Computed values

ScTi$_{4}$N$_{5}$ (#12) was studied in r²SCAN, where its bulk modulus B equals 275 GPa.
Ge$_{2}$ON$_{2}$ (#38) was studied in r²SCAN, where its bulk modulus B equals 112 GPa.
Within r2SCAN+rVV10, IrZn$_{2}$ (#139) is found to have a bulk modulus B of 182 GPa.
CoPN$_{2}$ (#43) was studied in r²SCAN, where its bulk modulus B equals 223 GPa.
TlReO$_{4}$ (#88) was studied in r2SCAN+rVV10, where its bulk modulus B equals 31 GPa. In experiments on TlReO4 (phase not stated), the bulk modulus is 26 GPa.
Ti$_{2}$TaGaH (#123) was studied in r²SCAN, where its bulk modulus B equals 151 GPa.
Within r²SCAN, LiNd$_{2}$O$_{3}$ (#71) is found to have a bulk modulus B of 144 GPa.
Cu$_{2}$Be$_{4}$O$_{5}$ (#5) was studied in r2SCAN+U, where its bulk modulus B equals 168 GPa.
HfZr2O3 (P-62m) was studied in r²SCAN, where its bulk modulus B equals 216 GPa.
Within GGA-PBEsol, Nb$_{3}$Tc$_{4}$Ga$_{2}$ (#139) is found to have a bulk modulus B of 231 GPa.
Within r²SCAN, Sr5La19Bi3S29 (P1) is found to have a bulk modulus B of 63 GPa.
AgZnGeTe$_{3}$ (#14) was studied in r²SCAN, where its bulk modulus B equals 26 GPa.
chalcopyrite CuGaSe$_{2}$ was studied in r²SCAN, where its bulk modulus B equals 70 GPa. Experimentally, it has a bulk modulus of 71 GPa (chalcopyrite).
Within r²SCAN, VAg4Au4 (I4/mmm) is found to have a bulk modulus B of 122 GPa.
LiMnF$_{3}$ (#148) was studied in r2SCAN+U, where its bulk modulus B equals 65 GPa.
WTcSiP (#25) was studied in r²SCAN, where its bulk modulus B equals 237 GPa.
Cu2IrO5 (C2/c) was studied in r²SCAN, where its bulk modulus B equals 157 GPa.
Within r²SCAN, LiAl$_{5}$S$_{8}$ (#216) is found to have a bulk modulus B of 83 GPa.
Within r2SCAN+rVV10, Mo$_{8}$BS$_{16}$Br$_{3}$ (#155) is found to have a bulk modulus B of 42 GPa.
LiTcGa2 (Fm-3m) was studied in r²SCAN, where its bulk modulus B equals 126 GPa.
FeSbTe (#14) was studied in r²SCAN, where its bulk modulus B equals 72 GPa.
Cu2Ga4Bi (I4/mmm) was studied in GGA-PBEsol, where its bulk modulus B equals 59 GPa.
Within r²SCAN, Tc (#194) is found to have a bulk modulus B of 322 GPa. In experiments on Tc (hcp, P63/mmc), the bulk modulus is 278 GPa (polycrystal, 298 K).
SrAlGeO$_{3}$(BO$_{3}$) (#147) was studied in r²SCAN, where its bulk modulus B equals 127 GPa.